Calculated properties

boron- and gadolinium-codoped wurtzite AlN, with 16.7% and 16.7% of cation sites occupied, respectively, cell and ions relaxed to zero stress, single Al$_{32}$B$_{8}$Gd$_{8}$N$_{48}$ SQS cell; r²SCAN; static permittivity perpendicular to c (at fixed strain): 11.01; static permittivity along c (at fixed strain): 13.62